First-principles data

ωB97M-V//r2SCAN+rVV10 gives the reaction O-H* + HfCp(NMe2)3 → O-Hf(C5H5)(NMe2)2* + HNMe2 (HfCp(NMe2)3 = (cyclopentadienyl)tris(dimethylamido)hafnium) at a full inhibitor layer of octylphosphonic acid (bound by OctPO3H2 + OH* → PC8H17O3* + H* + H2O; 5.0 per nm²) on amorphous HfO₂ with 6.7 OH/nm² (1.19 nm² cell) (remark: not checked against measurements; a structure isn't fully relaxed; from a constrained structure, not a true saddle; one patch of a glass that a learned potential made; the reference layer relaxed to a lower form) a ΔETS (vs. separated reactants) of 16.64 eV, an activation energy from the adsorbed state of 17.37 eV and a TS energy on the inhibited surface relative to that on the uninhibited surface, each at its best site of 18.45 eV.